Q: What does r2SCAN+rVV10 with HSE06 band edges give for the hexagonal Zr (0001)/columbite CaNb$_{2}$O$_{6}$ (100) interface, lattice match 2 (remark: this method failed a lab check: a barrier's change between two metals on one substrate)?
A: The n-type Schottky barrier is 0.805 eV and the p-type Schottky barrier is 4.48 eV.

Q: What does r2SCAN+rVV10 with HSE06 band edges give for the orthorhombic Hf$_{3}$AlN (021)/tetragonal BaCu$_{2}$O$_{2}$ (101) interface (remark: this method failed a lab check: a barrier's change between two metals on one substrate)?
A: The n-type Schottky barrier is 1.14 eV and the p-type Schottky barrier is 1.44 eV.

Q: What does r2SCAN+rVV10 give for cubic BaS (100)/orthorhombic Ca$_{3}$GeO (100)?
A: The work of separation is 0.630 J/m2, the shortest nearest-neighbor distance across the interface is 2.79 Å and the interfacial dipole energy is -0.362 eV.

Task: estimate the r2SCAN+rVV10 result for fcc Ag (111)/monoclinic CaGa$_{4}$O$_{7}$ (110) (remark: this method failed a lab check: work of separation).
Answer: work of separation 1.14 J/m2

Task: estimate the r2SCAN+rVV10 result for monoclinic MgV$_{2}$O$_{6}$ (001)/rhombohedral BaGeF$_{6}$ (01$\bar{1}$2).
Answer: work of separation 0.765 J/m2, shortest nearest-neighbor distance across the interface 1.86 Å and interfacial dipole energy -0.124 eV

Q: What does r2SCAN+rVV10 give for trigonal TiSe$_{2}$ (0001)/orthorhombic AlGaN$_{2}$ (010) [wurtzite (10-10)] (remark: this method failed a lab check: work of separation)?
A: The work of separation is 0.541 J/m2.

Task: estimate the r2SCAN+rVV10 with HSE06 band edges result for the orthorhombic CoGe$_{2}$ (111)/hexagonal AlN (10$\bar{1}$0) interface, lattice match 4 (remark: this method failed a lab check: a barrier's change between two metals on one substrate).
Answer: n-type Schottky barrier 2.36 eV and p-type Schottky barrier 3.28 eV

Task: estimate the r2SCAN+rVV10 result for cubic RbI (100)/rhombohedral Bi$_{2}$Te$_{2}$S (0001).
Answer: work of separation 0.213 J/m2, shortest nearest-neighbor distance across the interface 3.93 Å and interfacial dipole energy -0.260 eV

Q: What does r2SCAN+rVV10 with HSE06 band edges give for the cubic NaCl (100)/tetragonal BaTe$_{3}$ (001) interface?
A: The VBO (film − the substrate) is -1.50 eV and the CBO (film − the substrate) is 3.80 eV.

Q: What does HSE06 + spin-orbit coupling give for the InGaAs (In content 43.75%)–InAlAs (In content 43.75%) heterointerface, coherently strained to (001)-oriented In$_{0.25}$Al$_{0.75}$As?
A: The CBO (second layer − the first layer) is 0.573 eV, the VBO (first layer − the second layer) is 0.310 eV, the calculated bandgap of the first layer is 0.743 eV and the calculated bandgap of the second layer is 1.63 eV.

Q: What does r2SCAN+rVV10 give for fcc Ag (100)/orthorhombic SiS$_{2}$ (010)?
A: The shortest nearest-neighbor distance across the interface is 2.92 Å and the interfacial dipole energy is 0.686 eV.

Task: estimate the r2SCAN+rVV10 result for perovskite YScO$_{3}$ (001)/cubic La$_{2}$O$_{3}$ (110).
Answer: work of separation 1.41 J/m2, shortest nearest-neighbor distance across the interface 2.08 Å and interfacial dipole energy 1.45 eV

Q: What does DFT (r2SCAN) give for a-Al$_{2}$O$_{3}$ covered by MnTl (remark: a learned potential made the glass; this method failed a lab check: effective work function on HfO₂)?
A: The effective work function (EWF) is 3.90 eV.

Q: What does HSE06 + spin-orbit coupling give for the ZnCdSe (Zn content 18.75%)–Hg$_{0.3125}$Cd$_{0.5}$Mg$_{0.1875}$S$_{0.875}$Se$_{0.125}$ heterointerface, coherently strained to (001)-oriented InP?
A: The CBO (second layer − the first layer) is -0.166 eV, the VBO (first layer − the second layer) is 0.422 eV, the calculated bandgap of the first layer is 1.46 eV and the calculated bandgap of the second layer is 1.71 eV.

Q: What does r2SCAN+rVV10 give for I-42d CdSnAs2(110) on F-43m CdS(110)?
A: The work of separation is 1.16 J/m2, the shortest nearest-neighbor distance across the interface is 2.53 Å and the interfacial dipole energy is -0.263 eV.

Task: estimate the r2SCAN+rVV10 result for Sn(100) on MoN(10−10) (δ-MoN structure).
Answer: work of separation 1.14 J/m2, interfacial work of adhesion (bounded above by 2γ of the metal) 1.14 J/m2, wetting angle 22.0 degrees and interfacial separation 2.12 Å